According to vdW-DF2, Cd₃HgS₃Se (P4/mmm) has a formation enthalpy of -0.64 eV/atom. At the LAK level, NbCd₃ (Pm3̄m) shows a formation enthalpy of 0.17 eV/atom. According to LAK, InMn₂Rh₃ (P4/mmm) (remark: doubtful: it includes the strain energy of another functional's geometry) has a formation enthalpy of -0.49 eV/atom. According to HSE06, Ba₄Pd₄Li₃CuZn₄ (R3m) has a formation enthalpy of -0.46 eV/atom. According to r2SCAN, SnCd₅S₂Se₄ (C2/m) has a formation enthalpy of -0.62 eV/atom. According to PBEsol, Au2Cu3 (R-3m) has a formation enthalpy of 0.04 eV/atom. At the r2SCAN level, SrSn₂Te₃ (P3̄m1) shows a formation enthalpy of -0.81 eV/atom. At the vdW-DF2 level, B20 CoGe shows a formation enthalpy of 0.08 eV/atom. According to PET-OMAD-S (machine-learned potential), Y4PAsSb2 (P2/m) has a formation enthalpy of -1.40 eV/atom. In the lab, FeAl2 (P-1) shows a formation enthalpy of -81.59 kJ/mol (298 K). At the PBEsol level, FeAl₂ (Fddd) shows a formation enthalpy of -0.36 eV/atom. At the PET-OMAD-S+D3(BJ) (machine-learned potential) level, C₇H₅Bi (Pc) shows a formation enthalpy of 0.42 eV/atom. According to PBEsol, La3Mg4Tb (P4/mmm) has a formation enthalpy of -0.08 eV/atom.